Computed values

TiZr/a-SiO$_{2}$
functional: r2SCAN with HSE06 band edges
remark: a learned potential made the glass; doubtful
Φ$_{Bp}$: 5.52 eV

zirconium(0001)/lithium antimonide (100), coincidence cell 3
functional: r2SCAN+rVV10
shortest interfacial contact distance: 2.71 angstrom
interface dipole Δ: 2.86 eV

P4/nmm LaOF(001) on F-43m DyNiSb(100)
functional: r2SCAN+rVV10
work of separation: 1.24 J/m2
shortest interfacial contact distance: 2.22 angstrom
interface dipole Δ: -1.15 eV

zircon-type ScAsO$_{4}$
functional: DFT (r2SCAN)
K$_{0}$: 162 GPa